First-principles data

crystal	space group	system	functional	result
Y<sub>3</sub>Mg<sub>3</sub>Ir<sub>2</sub>Pt	#189	193Ir Mössbauer spectroscopy	r2SCAN meta-GGA	quadrupole splitting (Ir) 2.48 mm/s; field gradient Vzz (Ir) 16.1 ×10²¹ V/m²; field gradient's asymmetry (Ir) 0.00
Cu<sub>2</sub>HgGeSe<sub>3</sub>S	#8	-	GW (G0W0@HSE06)	calculated band gap 0.8 eV
cesium silver indium chloride double perovskite	#225	on the r2SCAN+rVV10 structure	G0W0@HSE06	calculated band gap 3.7 eV
(NO<sub>2</sub>)OsF<sub>6</sub>	#65	189Os Mössbauer spectroscopy	r2SCAN+rVV10	quadrupole coupling (Os) -4.02 mm/s; field gradient Vzz (Os) -5.64 ×10²¹ V/m²; field gradient's asymmetry (Os) 0.69
LaMgCo	#189	-	r2SCAN meta-GGA	Curie Weiss temperature 31 K
RuIrZn6	Pmm2	193Ir Mössbauer spectrum	r2SCAN meta-GGA	quadrupole splitting (Ir) -0.92 mm/s; field gradient Vzz (Ir) -5.95 ×10²¹ V/m²; field gradient's asymmetry (Ir) 0.19
La2YScS6	P21/c	holes	r2SCAN with spin–orbit coupling	highest power factor over relaxation time (900 K) 23 ×10¹⁰ W/(m K² s)
K<sub>3</sub>Li<sub>2</sub>TlF<sub>9</sub>	#164	-	HSE06 hybrid DFT	sizes of the largest moments within atomic spheres (F) 0.34 μB